We ran TASK on a Ge vacancy near the GeO$_2$/Ge(001) interface (3.5 Å into the Ge from interface 1, at a site bonded to 4 Ge) (remark: one site in one model; one charge is only metastable; a nearby site is lower; a lower state of another sort isn't counted; not converged with the cell's size; the same calculation in HSE06 missed its lab check) and found that its transition level above valence band of Ge (+1/0) is -0.45 eV and its transition level above valence band of Ge (0/-1) is -0.29 eV.